Computed values

DD-PBE0 on HSE06 geometries gives a C-on-N substitution neighboring a C-on-N substitution in zinc-blende boron nitride (charge +1, spin 1/2, about C2v symmetry, nucleus: B with 4 N at 1.56 to 1.57 Å, 2.82 Å from the atom with the most spin) an isotropic ¹¹B hyperfine coupling constant of -3.23 MHz, a ¹¹B anisotropic hyperfine constant b (A∥ = a + 2b) of -0.41 MHz, a nuclear quadrupole coupling constant of ¹¹B of -0.14 MHz and an integrated spin magnetization in the atom's Voronoi volume of -0.003 electrons.